DFT results

We ran transition-state theory on r2SCAN+rVV10 on a single Ir adatom on Ir(111) with Sn in a quarter of its top layer (remark: not checked against measurements; the added element's arrangement is assumed) and found that its rate constant k_hop(25 °C) per path, easiest direction is 370 s⁻¹, its rate constant k_hop(100 °C) per path, easiest direction is 29000 s⁻¹, its rate constant k_hop(250 °C) per path, easiest direction is 4.2e+06 s⁻¹ and its rate constant k_hop(400 °C) per path, easiest direction is 6.6e+07 s⁻¹.

We ran DFT (LDA) on Ga-doped m-Hf0.5Zr0.5O2 (P21/c), 12.5 cat% Ga, with 3.12% compensating O vacancies (stress-free, one quasi-random Hf14Zr14Ga4O62 cell) and found that its orientationally averaged static dielectric constant, clamped cell is 17.8, its smallest principal component of the clamped static dielectric tensor is 15.6, its intermediate principal static κ at fixed strain is 18.1 and its largest eigenvalue of the static dielectric tensor at fixed strain is 19.8.

When H2O2(aq) + Al(OH)2(OAlF(OH)(H2O))(H2O)(aq) → AlF(OH)(OOH)(H2O)(aq) + Al(OH)3(H2O)(aq) (undissociated molecules at 1 mol/L in pure water, no explicit solvent) is calculated with r2SCAN-D4/SMD//B3LYP-D4 (remark: checked against only a few measurements), the reaction free energy at 25 °C is 57.7 kJ/mol.

When interstitial Na in tetragonal PbTiO3 (space group P4mm) (in the growth that favours it most, with chemical potentials relative to the elements of -1.66 eV for Na) is calculated with r2SCAN with HSE06 band edges (remark: a lower state may be missing; not checked against measurements), the E_f(q = +1, EF = E_VBM) is 0.57 eV and the midgap formation energy is 2.10 eV.

When CH3O* dissociation to CH3* + O* on the IrAl(110) surface exposing both Al and Ir is calculated with RPBE//rev-vdW-DF2, the forward barrier Ea,fwd, referenced to the adsorbed reactant is 1.56 eV.

We ran DFT-HSE06 on OH substituting for Te in freestanding monolayer 2H-MoTe2 (remark: the same atoms are lower as another defect; the spin is unsure; may be a broken-symmetry spin state; such sites, shapes and spins missed their lab check) and found that its total magnetic moment (spin only) in charge state -1 is 2 Bohr magnetons.

We ran HSE06-D3(BJ)//r2SCAN+rVV10 on the etch step (*Si)2(*SiCl)SiCl + MeOH(g) → (*Si)2(*SiCl)Si(OCH3) + HCl(g) (MeOH replacing Cl) on (100) silicon with a 2×1 dimer reconstruction and every dimer atom singly Cl-terminated (1.18 nm² cell) (remark: its k-points omit Γ, so the gap may be too wide) and found that its theoretical pre-reaction bandgap of the thin slab with surface states is 1.95 eV, its vacuum-aligned HOMO level of the starting slab is -6.55 eV, its E_LUMO − E_vac of the slab before reaction is -4.60 eV, its theoretical E_gap (thin slab, incl. surface states, TS) is 1.94 eV, its theoretical band gap Eg of the thin slab after reaction (surface states included, any gas-phase product removed) is 1.95 eV and its slab HOMO energy vs. vacuum after reaction, with any gas-phase product removed is -6.24 eV.

We ran r2SCAN molecular dynamics on a primary knock-on germanium atom in germanium (space group Fd-3m, cubic) (bonded to 4 Ge, 144-atom cell at 0 K, kicked about 3° off [-1-1-1], 69° from pointing at a bonded neighbour, on a line that passes 2.1 Å from the Ge atom 4.2 Å ahead, one trajectory after a recoil of 9.95 eV) and found that its PKA displacement at t = 5.19 fs is 0.27 Å, its PKA displacement at t = 9.67 fs is 0.49 Å, its PKA displacement at t = 11.96 fs is 0.60 Å, its PKA displacement at t = 19.09 fs is 0.93 Å, its PKA displacement at t = 26.62 fs is 1.27 Å and its PKA displacement at t = 40.15 fs is 1.83 Å.

We ran TASK on r2SCAN geometries on the P-4m2 phase of Si3Ge in which carbon substitutes for 12.5% of the germanium atoms (1.5×10²¹ dopants per cm³) (ordered alloy, periodic array of neutral dopants, at the undoped r2SCAN lattice, no spin-orbit coupling) (remark: not checked against measurements) and found that its energy of the conduction valley at 0.33 of the way from Γ to Z relative to the band edge (undoped host) is 0.254 eV and its change on doping in the energy of the conduction valley at 0.33 of the way from Γ to Z relative to the band edge is -0.020 eV.

We ran BEEF-vdW on rescaled rev-vdW-DF2 geometries on a substitutional Ru impurity at a lattice site 2.2 Å beneath the (110) surface of Nb (remark: the same calculation in rev-vdW-DF2 missed its lab check on pure metals) and found that its substitution energy of Ru for Nb relative to bulk Ru and bulk Nb is -0.70 eV and its segregation energy relative to the equivalent site 4.6 Å below the surface (negative if this site is favored) is 0.37 eV.

We ran r2SCAN+rVV10 on a gain peak (mostly the bend of OH bonded to Hf and Si) in the infrared difference spectrum (after less before, reacting groups only, field normal to the surface, 20 cm-1 line width) of the step O-HfCl3* + N2H4 → O-HfCl2(NHNH2)* + HCl (earlier: HfCl4 binds at O-H and loses Cl as HCl) on Q³ α-cristobalite SiO2(101) surface (4.9 SiOH nm⁻²) (1.6 nm² cell) (remark: such values missed their lab check in r2SCAN+rVV10; the product may have lower forms) and found that its harmonic normal-mode frequency is 1061 1/cm.

When MgIn3 (space group Pm-3m, cubic) (r2SCAN structure) is calculated with r2SCAN with spin–orbit coupling, the ρλ at constant λ is 9.81 ×10⁻¹⁶ Ω m².

When an O atom (bonded to 1 In, 1 Ga and 2 Zn at 1.84 to 2.18 Å) in low-density non-crystalline InGaZnO4 (mass density 5.53 g/cm³) (defect-free, quenched sample 6) is calculated with LAK on r2SCAN geometries (remark: such values missed their lab check; a learned potential made the glass), the nuclear quadrupole coupling constant C_Q of ¹⁷O is -3.02 MHz.

We ran RPBE//r2SCAN+rVV10 on the reaction HF(g) → HF(surface, split or whole) on hydroxylated monoclinic HfO2(001), with 7.6 bridging OH per nm², after adsorbing 0.9 HF per nm² (1.05 nm² cell) (remark: not checked against measurements) and found that its mean ΔE_rxn from zero up to this coverage is -0.90 eV.

When an ordered monolayer of the phosphonic acid C12H27O3P (R-PO(OH)2 → RPO3H* + ½ H2, R = dodecyl) on (110) face of bare molybdenum (4.77 molecules per nm², 1 per cell) is calculated with r2SCAN+rVV10 on rev-vdW-DF2 geometries (remark: this kind of calculation missed its lab check; such changes were mostly too negative), the work function shift ΔΦ on coating is -2.84 eV.

We ran r2SCAN-D4/SMD//B3LYP-D4 on the aqueous cleavage of the Si-O bond of Si(OSiH3)(OH)2-OSiH3 (a cluster model of SiO2) by H3PO4 (3 further explicit waters, etchant at 1 mol/L, associative path) (remark: this method missed its lab check; in ωB97M-V/SMD it lies below a neighboring minimum, so is no barrier from that side) and found that its activation free energy ΔG‡ from the isolated reactants to TS1 at 25 °C (H transfer with formation of the Si-O bond) is 49.3 kJ/mol and its free energy at 25 °C of the third activated complex (cleavage of the Si-O bond) with the separated reactants taken as zero is 54.7 kJ/mol.